Within r²SCAN, MoTa2Hf (space group P4/mmm, no. 123) (same cell size and shape as TiTa2Mo) is found to have a resistivity times mean free path, ρλ (in the basal plane) of 4.893 10⁻¹⁶ Ω m² and a resistivity times mean free path, ρλ (along c) of 8.327 10⁻¹⁶ Ω m².
Within GGA-PBEsol, LaTiAs (space group P4/nmm) is found to have a resistivity times mean free path, ρλ (in the basal plane) of 16.77 10⁻¹⁶ Ω m², a resistivity times mean free path, ρλ (along c) of 36.95 10⁻¹⁶ Ω m², a Poisson's ratio (Hill average) of 0.341, a longitudinal speed of sound in a polycrystal of 4.149 km/s, a transverse speed of sound in a polycrystal of 2.039 km/s and an elastic Debye temperature of 244.0 K.
NbHfP2 (space group R3m, no. 160) was studied in r²SCAN, where its resistivity times mean free path, ρλ (in the basal plane) equals 14.13 10⁻¹⁶ Ω m² and its resistivity times mean free path, ρλ (along c) equals 11.18 10⁻¹⁶ Ω m².
Within GGA-PBEsol, NbNi2Si2 (space group I4/mmm) is found to have a resistivity times mean free path, ρλ (in the basal plane) of 16.18 10⁻¹⁶ Ω m², a resistivity times mean free path, ρλ (along c) of 11.04 10⁻¹⁶ Ω m², a Poisson's ratio (Hill average) of 0.317, a longitudinal speed of sound in a polycrystal of 6.824 km/s, a transverse speed of sound in a polycrystal of 3.532 km/s and an elastic Debye temperature of 505.0 K.
B2 RuAl (space group Pm-3m) (-2.4% uniaxial strain along [001]) was studied in r2SCAN+SOC, where its resistivity times mean free path, ρλ (in the basal plane) equals 5.873 10⁻¹⁶ Ω m², its resistivity times mean free path, ρλ (along c) equals 5.312 10⁻¹⁶ Ω m², its energy relative to the unstrained cell equals 6.409 meV/atom and its uniaxial stress, positive in tension equals -6.460 GPa.
Within GGA-PBEsol, Zn2AuBaSi (space group I4mm, no. 107) is found to have a resistivity times mean free path, ρλ (in the basal plane) of 13.89 10⁻¹⁶ Ω m², a resistivity times mean free path, ρλ (along c) of 15.23 10⁻¹⁶ Ω m², a Poisson's ratio (Hill average) of 0.298, a longitudinal speed of sound in a polycrystal of 3.877 km/s, a transverse speed of sound in a polycrystal of 2.081 km/s and an elastic Debye temperature of 251.9 K.
Within GGA-PBEsol, In (space group I4/mmm, no. 139) is found to have a resistivity times mean free path, ρλ (in the basal plane) of 7.308 10⁻¹⁶ Ω m² and a resistivity times mean free path, ρλ (along c) of 6.844 10⁻¹⁶ Ω m².
Au3Pt (space group P-6m2, no. 187) was studied in GGA-PBEsol, where its resistivity times mean free path, ρλ (in the basal plane) equals 8.021 10⁻¹⁶ Ω m² and its resistivity times mean free path, ρλ (along c) equals 12.12 10⁻¹⁶ Ω m².
LaLuO2 (space group R-3m, no. 166) was studied in GGA-PBEsol, where its resistivity times mean free path, ρλ (in the basal plane) equals 16.99 10⁻¹⁶ Ω m², its resistivity times mean free path, ρλ (along c) equals 52.27 10⁻¹⁶ Ω m², its Poisson's ratio (Hill average) equals 0.213, its longitudinal speed of sound in a polycrystal equals 5.219 km/s, its transverse speed of sound in a polycrystal equals 3.153 km/s and its elastic Debye temperature equals 425.4 K.
Within PBEsol+D3, Al (uniaxial strain ε = -3.6% along [111]) is found to have a resistivity times mean free path, ρλ (in the basal plane) of 4.930 10⁻¹⁶ Ω m² and a resistivity times mean free path, ρλ (along c) of 5.340 10⁻¹⁶ Ω m².
Within GGA-PBEsol, SnRh3 (space group I4/mmm, no. 139) is found to have a resistivity times mean free path, ρλ (in the basal plane) of 7.268 10⁻¹⁶ Ω m², a resistivity times mean free path, ρλ (along c) of 13.95 10⁻¹⁶ Ω m² and an energy relative to the P63/mmc structure of 4.93 meV/atom.
Within GGA-PBEsol, CuPd2Zr (space group I4/mmm, no. 139) (same cell size and shape as ZrPd2Au) is found to have a resistivity times mean free path, ρλ (in the basal plane) of 14.09 10⁻¹⁶ Ω m² and a resistivity times mean free path, ρλ (along c) of 15.03 10⁻¹⁶ Ω m².
Rh2Sr2GeSi (space group P4mm, no. 99) was studied in GGA-PBEsol, where its resistivity times mean free path, ρλ (in the basal plane) equals 22.83 10⁻¹⁶ Ω m², its resistivity times mean free path, ρλ (along c) equals 15.05 10⁻¹⁶ Ω m², its Poisson's ratio (Hill average) equals 0.174, its longitudinal speed of sound in a polycrystal equals 3.733 km/s, its transverse speed of sound in a polycrystal equals 2.344 km/s and its elastic Debye temperature equals 268.1 K.
AgWZr (space group P4/nmm, no. 129) was studied in GGA-PBEsol, where its resistivity times mean free path, ρλ (in the basal plane) equals 12.18 10⁻¹⁶ Ω m², its resistivity times mean free path, ρλ (along c) equals 15.10 10⁻¹⁶ Ω m², its Poisson's ratio (Hill average) equals 0.363, its longitudinal speed of sound in a polycrystal equals 4.373 km/s, its transverse speed of sound in a polycrystal equals 2.029 km/s and its elastic Debye temperature equals 260.4 K.
Within GGA-PBEsol, Cu2Hf (space group I4/mmm, no. 139) is found to have a resistivity times mean free path, ρλ (in the basal plane) of 15.05 10⁻¹⁶ Ω m² and a resistivity times mean free path, ρλ (along c) of 47.44 10⁻¹⁶ Ω m².
GaCu2Sr (space group R-3m, no. 166) was studied in GGA-PBEsol, where its resistivity times mean free path, ρλ (in the basal plane) equals 9.147 10⁻¹⁶ Ω m² and its resistivity times mean free path, ρλ (along c) equals 33.12 10⁻¹⁶ Ω m².
Within WC, Nb3Au (space group P4/mmm) is found to have a resistivity times mean free path, ρλ (in the basal plane) of 9.431 10⁻¹⁶ Ω m² and a resistivity times mean free path, ρλ (along c) of 7.885 10⁻¹⁶ Ω m².
CuLaSb (space group P-6m2, no. 187) was studied in BEEF-vdW, where its resistivity times mean free path, ρλ (in the basal plane) equals 17.87 10⁻¹⁶ Ω m² and its resistivity times mean free path, ρλ (along c) equals 17.60 10⁻¹⁶ Ω m².
Within vdW-DF-cx, AgTi2 (space group I4/mmm, no. 139) is found to have a resistivity times mean free path, ρλ (in the basal plane) of 18.01 10⁻¹⁶ Ω m² and a resistivity times mean free path, ρλ (along c) of 10.20 10⁻¹⁶ Ω m².
Within GGA-PBEsol, RuGe (space group R-3m) is found to have a resistivity times mean free path, ρλ (in the basal plane) of 6.624 10⁻¹⁶ Ω m² and a resistivity times mean free path, ρλ (along c) of 7.926 10⁻¹⁶ Ω m².
Within r²SCAN, Al2NiMo (space group Fm-3m, no. 225) (under biaxial strain of +3% in the (001) plane, other dimensions fixed) is found to have a resistivity times mean free path, ρλ (in the basal plane) of 7.465 10⁻¹⁶ Ω m², a resistivity times mean free path, ρλ (along c) of 7.437 10⁻¹⁶ Ω m² and a mean in-plane stress, positive in tension of 9.645 GPa.
Ta3Ti (space group P4/mmm, no. 123) was studied in GGA-PBEsol, where its resistivity times mean free path, ρλ (in the basal plane) equals 4.655 10⁻¹⁶ Ω m² and its resistivity times mean free path, ρλ (along c) equals 4.094 10⁻¹⁶ Ω m².
Within GGA-PBEsol, Ti2TaScP2 (space group I4mm, no. 107) is found to have a resistivity times mean free path, ρλ (in the basal plane) of 13.47 10⁻¹⁶ Ω m², a resistivity times mean free path, ρλ (along c) of 134.2 10⁻¹⁶ Ω m², a Poisson's ratio (Hill average) of 0.263, a longitudinal speed of sound in a polycrystal of 6.423 km/s, a transverse speed of sound in a polycrystal of 3.640 km/s and an elastic Debye temperature of 487.2 K.
Sn2YMg (space group I4/mmm, no. 139) was studied in r²SCAN, where its resistivity times mean free path, ρλ (in the basal plane) equals 13.51 10⁻¹⁶ Ω m² and its resistivity times mean free path, ρλ (along c) equals 13.08 10⁻¹⁶ Ω m².